| compound | symmetry | case | theory | remark | result |
|---|---|---|---|---|---|
| NaLiCrO4 | Cmcm | +4.5% shear strain between [001] and [100] | DFT-PBEsol | - | electron band mass 5.55 m_0 |
| InLiO | P4/mmm | -2.25% biaxial strain in the (001) plane | DFT-PBEsol | - | strain along the (001) plane normal 0.433 % |
| KGdIr₂S₆ | P4/mmm | at 4 GPa | DFT-r2SCAN | doubtful: the run may have ended in a false, metastable or unconverged electronic or spin state | calculated band gap 0.00 eV |
| NbTiN₂ | P4/mmm | on the lattice of HfTiN2 | DFT-PBEsol | - | bulk modulus B_0 256 GPa |
| Ca₂BiTaO₆ | P2₁/c | - | SevenNet-l3i5 (machine-learned potential) | without LO-TO splitting | ω_max(Γ) 746 cm⁻¹ |
| PbZnO₂ | Pmma | on the lattice of SnZnO2 | DFT-HSE06 | - | calculated lowest direct band-gap energy E_dir 1.621 eV |
| Na₂CuF₄ | P2₁/c | - | PBE+D3(BJ) | - | electron band mass 4.13 m_0 |
| Cd₅Mg₃Te₈ | Cm | - | DFT-PBE | - | volumetric mass density 4.832 g/cc; ⟨d_NN⟩ 2.835 Å; lattice parameter along the a axis 30.47 Å; cell parameter along the b axis 4.661 Å; length of lattice vector c 8.041 Å; angle between the a and c axes of the conventional cell 94.92 degrees |
| NbMoIr6 | P-6m2 | - | SevenNet-0 (machine-learned potential) | - | minimum optical phonon frequency ω_min at the Γ point (imaginary modes negative) 60.49 cm⁻¹ |
| W4S3O5 | - | sheet | PET-OMat-S (machine-learned potential) | without LO-TO splitting | ω_max(Γ) 607 cm⁻¹ |
| Hf₂ZrO₆ | I4/mmm | - | HSE06@PBE | - | calculated band gap 5.50 eV |
| Cu6MnV2F18 | P-3m1 | - | PBE+U | - | lattice parameter along the a axis 9.404 Å; length of lattice vector c 4.592 Å |